Compound, Case, Theory, Remark, Nuclear quadrupole coupling constant C_Q of ²H [MHz], Asymmetry η_Q of the quadrupole coupling tensor
amorphous form of InGaZnO₄, "H atom (of a hydroxyl; nearest O at 0.980 and 1.90 Å; its O has Ga at 1.89 Å (which has 4 O), Zn at 2.14 Å (4 O), Zn at 2.43 Å (4 O)) at interstitial H (charge -1; as a hydroxyl; nearest metals Ga at 2.3 Å, Ga at 2.4 Å, Ga at 2.7 Å, Zn at 2.7 Å and Zn at 2.7 Å)", LAK on r²SCAN geometries, "such values missed their lab check, which had only other elements; a learned potential made the glass; the structure isn't a minimum in HSE06; it may ionize in a larger cell; metals trap two of the electrons, and in HSE06 such forms are almost never as stable as charge +1; includes a lasting rearrangement of the glass", 0.250, 0.08